| crystal | symmetry | functional | volume [Å³ per atom] |
|---|---|---|---|
| Ba3Au2Se2 | I213, cubic | r2SCAN | 33 |
| HfZrTiSi4SbSe | Cmcm, orthorhombic | r2SCAN | 18 |
| Mo9O23F8 | Pc, monoclinic | r²SCAN+U+rVV10 | 13 |
| B3ON2F | Pnnm, orthorhombic | r²SCAN+rVV10 | 9 |
| Nb6Ni16Ge3As4 | R-3m | r2SCAN | 13 |
| Li3IrPt4 | P3m1, trigonal | r²SCAN+rVV10 | 14 |
| Ba2Zr11ZnAl2Bi2 | I4/mmm, tetragonal | r2SCAN | 25 |
| Nb2O4(CO3) | P-1, triclinic | r2SCAN | 13 |
| In2W3Mo3S6 | P-6, hexagonal | r²SCAN+rVV10 | 20 |
| PrMg2Ni9 | R-3m, rhombohedral | r2SCAN | 13 |
| TbPdIn | P-62m | r2SCAN | 22 |
| ZrSi3S8 | P21/c, monoclinic | r²SCAN+rVV10 | 23 |
| Hf2GeTe2 | P63/mmc, hexagonal | r²SCAN+D4 | 26 |
| Mg6HfO8 | Fm-3m, cubic | r2SCAN | 10 |
| Ag3ReO6 | R-3 | r2SCAN | 13 |
| Tb2OSeF2 | P63/m, hexagonal | r2SCAN | 16 |
| W8Se11S14 | P-3, trigonal | r²SCAN+rVV10 | 21 |
| Th3ZrO8 | R-3m | r2SCAN | 14 |
| NaBaMg2Cl7 | Imma, orthorhombic | r²SCAN+rVV10 | 25 |
| Ca9Sb2(BO3)3As | P63/mcm, hexagonal | r2SCAN | 18 |
| RhPt5Ge2 | P2/m | r2SCAN | 15 |
| Na6CrO4(O2)2 | Pmn21 | r2SCAN | 13 |
| KCu5S3 | C2/c | r2SCAN | 18 |
| WBe3 | P-3m1, trigonal | r2SCAN | 10 |
| SrMgB2O5 | C2/c, monoclinic | r2SCAN | 11 |
| Ce9Cu2O20 | I41/a | r²SCAN+U | 13 |
| Sc3N2H3 | R-3m, rhombohedral | r2SCAN | 9 |
| BaLa2NiS2 | P-3m1, trigonal | r2SCAN | 28 |
| CaLaAl2O5F | Pmma | r2SCAN | 11 |
| Ca7Cu8NiO16 | Amm2, orthorhombic | r²SCAN+U | 12 |
| Sr10Nb6O25 | P-6, hexagonal | r²SCAN+rVV10 | 17 |
| TaVB2 | Cmcm, orthorhombic | r2SCAN | 10 |